Ni15ZnSi24 (space group P3m1), (10-12) facet, ISPIN = 1 by r2SCAN => E_surf 1.66 J/m2
LaCuSb2 (space group P4/nmm), (111) facet by r²SCAN+rVV10 => E_surf 0.99 J/m2
Pb6Se5 (space group C2/m), (021) facet by r²SCAN+rVV10 => E_surf 0.40 J/m2
Ca8Mg8(AsO4)7(SeO4)F8 (space group C2), (001) surface by r2SCAN (remark: may be polar) => E_surf 0.85 J/m2
Cu2Ga2TeSe3 (space group C2), (101) facet by r2SCAN => E_surf 0.43 J/m2
SrGd2O4 (space group Pnma), (001) facet by r2SCAN => E_surf 0.90 J/m2
In3GaTe4 (space group I-42m), (310) facet by RPBE => E_surf 0.00 J/m2
Nd3S2Br5 (space group Pnma), (010) facet by r²SCAN+rVV10 => E_surf 0.29 J/m2
LiCuCl4 (space group P21/c), (010) surface by r²SCAN+rVV10 => E_surf 0.29 J/m2
CuCdAlS3 (space group Cm), (51-2) facet by r2SCAN => E_surf 0.56 J/m2
Fe2IrGa (space group F-43m), (110) surface by r²SCAN+rVV10 => E_surf 2.27 J/m2
CuFe8Ga7Te8O48 (space group P312), (10-10) surface by r2SCAN => E_surf 1.16 J/m2
Cd2SnSiP4 (space group I-4), (101) surface by r²SCAN+rVV10 => E_surf 0.97 J/m2
Hf2N (space group P-3m1), (01-11) surface by r2SCAN => E_surf 1.81 J/m2
Ag5Ga (space group P-62m), (11-21) facet by r²SCAN+rVV10 => E_surf 1.21 J/m2
Zr2NiP (space group P21/m), (111) facet, ISPIN = 1 by r2SCAN => E_surf 1.74 J/m2
ZrNi4Ge2 (space group P42/mnm), (111) facet, ISPIN = 1 by r2SCAN => E_surf 2.00 J/m2
Tb2FeCo3 (space group R-3m), (02-21) surface by r2SCAN => E_surf 1.66 J/m2
CaTi2N3 (space group P-3m1), (01-12) facet by r2SCAN => E_surf 1.03 J/m2
SrCdGa3 (space group I-4m2), (100) facet by r2SCAN => E_surf 0.81 J/m2
C6O2F4 (space group P21/c), (011) facet by r²SCAN+rVV10 => E_surf 0.18 J/m2
Ba2GeAs2 (space group P21/c), (22-1) surface by r2SCAN => E_surf 0.50 J/m2
rhombohedral Bi2Se3 (space group R-3m), (0001) facet by r²SCAN+rVV10 => E_surf 0.15 J/m2
Zn3Te2Se (space group Cc), (33-1) facet by r²SCAN+rVV10 => E_surf 0.47 J/m2
Zr6O (space group P-31m), (11-20) facet by r2SCAN => E_surf 1.87 J/m2
KSCN (space group Pbcm), (100) surface by r²SCAN+rVV10 => E_surf 0.27 J/m2
Na3AuSe2 (space group R-3c), (10-10) facet by r²SCAN+rVV10 => E_surf 0.50 J/m2
La7YAl8O24 (space group Pm-3m), (211) facet by r2SCAN => E_surf 2.07 J/m2
SiO2 (space group I-42d), (100) facet by r2SCAN => E_surf 1.33 J/m2 [expt.: SiO2 (phase not stated): mean surface energy = 0.287 J/m²]
Sc3Te (space group Cmcm), (131) facet by r²SCAN+rVV10 => E_surf 1.15 J/m2
TaV3C2 (space group Imma), (110) facet by r²SCAN+rVV10 => E_surf 3.02 J/m2
Cu5Sn7 (space group I4mm), (111) facet by r2SCAN => E_surf 0.47 J/m2